Computed values

Compound & Space group & Functional & n-type doping limit (E_CBM − EF) [eV] & p-type dopability limit above the valence band edge [eV] \\
\hline
Cu₂ZnO₄ & I4₁/amd, #141 & the study of doping limits (r2SCAN, against HSE06's band edges) & -0.309 & 0.38 \\